Computed values

In₂CuCa in Cmcm (r2SCAN structure, axes a < c < b) was studied in hybrid DFT (HSE06), where its ballistic-limit conductance per cross-sectional area, current crossing the (001) plane equals 0.342 ×10¹⁵ S/m², its ballistic-limit conductance per cross-sectional area, current crossing the (100) plane equals 0.423 ×10¹⁵ S/m², its ballistic-limit conductance per cross-sectional area, current crossing the (010) plane equals 0.341 ×10¹⁵ S/m², its ballistic-limit conductance per cross-sectional area, current crossing the (110) plane equals 0.425 ×10¹⁵ S/m², its ballistic-limit conductance per cross-sectional area, current crossing the (101) plane equals 0.407 ×10¹⁵ S/m² and its ballistic-limit conductance per cross-sectional area, current crossing the (011) plane equals 0.359 ×10¹⁵ S/m².
Within harmonic transition-state theory on optB88-vdW//rev-vdW-DF2, the reaction cyclo[CCHCHCHCHCH]* → cyclo[CCCHCHCHCH]* + H* on Rh(111) (remark: the same calculation in rev-vdW-DF2 missed its lab check on barriers) is found to have a log10 of the forward rate coefficient in s⁻¹ at 200 °C of 5.0, a log10 of the forward rate coefficient in s⁻¹ at 300 °C of 6.6, a log10 of the forward rate coefficient in s⁻¹ at 400 °C of 7.8 and a log10 of the reverse rate coefficient in s⁻¹ per surface site at 300 °C, for unit coverages of the reacting species of 7.2.
Within PBEsol on HSE06 geometries, a copper-for-zirconium substitution in monoclinic ZrO₂ in P2₁/c (charge -2, spin 1/2, about C1 symmetry, nucleus: Cu with 4 O at 1.91 to 2.10 Å, part of the defect and with the most spin) (remark: not checked against measurements) is found to have a ⁶³Cu quadrupole coupling constant C_Q of 44.9 MHz.
Within hybrid DFT (HSE06), a lead-for-aluminum substitution in sapphire (Al₂O₃) (remark: a charge may not be stable; this method missed its lab check on levels) is found to have a ZPL (h⁺ capture at q = 0) of 4.13 eV, a d_FC (hole capture, initial charge state 0) of 1.40 eV, a mean phonon energy of the q → q + 1 hole-capture transition with q = 0 of 77 meV, a Huang–Rhys factor S (lower bound, hole capture, q = 0) of 18.1, a ΔE_b (classical, nonradiative hole capture, q = 0) of 1.32 eV and an emission peak energy for radiative hole capture in charge state 0 of 2.72 eV.
Acetylacetone (enol) adsorbed on H/Si(100)-(2×1) at one H per dimer atom (1.18 nm² cell) was studied in optB88-vdW//r²SCAN+rVV10 (remark: not checked against measurements), where its ΔE_ads for the molecularly adsorbed state (negative = stable) equals -0.52 eV.
Within CCSD(T)//ωB97X-D3(BJ), the gas-phase dissociation PhNHMe → Ph + NHMe (parent molecule: N-methylaniline) (remark: not checked against measurements) is found to have a dissociation energy at 0 K of 4.27 eV.
Mg migration by the vacancy mechanism in WSi2 in I4/mmm (on Si's site, paired with a vacancy of Si, rich limits set by the pure elements or spontaneous vacancies, ignoring other compounds) was studied in DFT (r2SCAN) (remark: this method missed its lab check; may not be converged with the cell's size; diffusion in real samples may be far faster), where its activation energy for diffusion including vacancy formation in the tungsten-rich limit equals 2.56 eV and its activation energy for diffusion including vacancy formation in the silicon-rich limit equals 3.03 eV.
the gas-phase dissociative electron attachment e⁻ + GaH2(NHtBu) → GaH(NHtBu) + H⁻ was studied in CCSD(T)//ωB97X-D3(BJ) (remark: not checked against measurements), where its thermochemical threshold at 0 K equals 2.77 eV.
Within transition-state theory on optB88-vdW//r²SCAN+rVV10, CF3C2H4SH adsorbed on methylated amorphous SiO₂ as a model for SiOCH, with 2.8 Si–CH₃ nm⁻² and 1.4 OH nm⁻² (1.45 nm² cell) (remark: not checked against measurements; one patch of a glass that a learned potential made; the slab may have a lower form) is found to have an Arrhenius E_a for molecular desorption at 250 °C of 0.79 eV, a log10 of the rate coefficient for molecular desorption in s⁻¹ at 150 °C of 7.9, a log10 of the rate coefficient for molecular desorption in s⁻¹ at 250 °C of 9.7, a log10 of the rate coefficient for molecular desorption in s⁻¹ at 350 °C of 10.9 and a log10 of the rate coefficient for molecular desorption in s⁻¹ at 450 °C of 11.8.
Within HSE06 (relaxed in HSE06), N_O in a-InGaZnO₄ (at an O site originally bonded to Ga at 1.88 Å, Ga at 1.96 Å, Zn at 2.08 Å, In at 2.28 Å) (remark: a learned potential made the glass; not checked against measurements, and a related check on crystals missed; one site in one model) is found to have an E_CBM - E(+/0) of 0.40 eV, an E_CBM - E(0/−) of 1.13 eV, an E(+/−) - E_VBM of 1.92 eV, an E(+/0) - E_VBM of 2.29 eV and an E(0/−) - E_VBM of 1.56 eV.
Within r²SCAN+rVV10, SiH₄(ads) on clean Mo(110) (coverage 0.89 per nm², reacted: split into SiH (on Mo) and 3 × H (on Mo), 3 Si-H bonds opened) (remark: this method missed its lab check; other products may be lower) is found to have a reactive adsorption energy from the gas (negative if exothermic) of -3.22 eV.
Ga₉Pd₂Lu₃ in Immm (r2SCAN structure, axes a < b < c) was studied in r²SCAN + SOC + Boltzmann transport with a constant mean free path (remark: the same calculation in r2SCAN missed its lab check), where its apparent Hall density at T = 295 K based on the magnitude of the average R_H equals 4.31 ×10²² cm⁻³ and its 295 K Hall mobility per nm of MFP equals 0.402 cm²/(V s).
An oxygen-for-sulfur substitution in tungstenite (WS₂) in P6₃/mmc was studied in DD-RSH-CAM, where its only stable charge state q equals 0.00 e.
The reaction H* + H* → H2(g) (recombinative desorption) at the two atoms of one dimer (Si-H and Sn-H) on (2×1) phase of H-covered Si(001) (2.36 nm² cell) was studied in transition-state theory on r²SCAN+rVV10 (remark: this method missed its lab check on barriers; a higher saddle may lie on the way; the surface rearranged as it relaxed), where its common logarithm of the reaction rate constant over the barrier (s⁻¹) at T = 400 °C equals -0.2, its common logarithm of the reaction rate constant over the barrier (s⁻¹) at T = 600 °C equals 3.0, its common logarithm of the reaction rate constant over the barrier (s⁻¹) at T = 800 °C equals 4.9 and its common logarithm of the reaction rate constant over the barrier (s⁻¹) at T = 1000 °C equals 6.3.
Al₃Pt₂ in P3̄m1 ((10-10) top surface, current in that plane and perpendicular to [-12-10], single crystal with fully diffuse surfaces) was studied in r²SCAN + a Boltzmann size-effect model (remark: not checked against measurements; its bulk resistivity comes from a calculation that missed its lab check), where its resistivity at 295 K for a film thickness of 5 nm equals 30.7 μΩ cm, its resistivity at 295 K for a film thickness of 10 nm equals 21.3 μΩ cm and its resistivity at 295 K for a film thickness of 20 nm equals 15.8 μΩ cm.
Within DD-r²SCAN, P on Si's site next to interstitial H in beta-Si3N4 in P63/m (net spin 0 μB at charge 0 and 1 μB at charge -1) (remark: it has rearranged away from the named sites; one charge is never the lowest (negative U); the carrier changes its orbital on the way; such barriers missed their lab check, and real ones can be far lower) is found to have a Marcus activation energy for electron capture by the defect in charge state 0 of 0.00 eV and an E_b (Marcus), hole capture, q = -1 of 1.11 eV.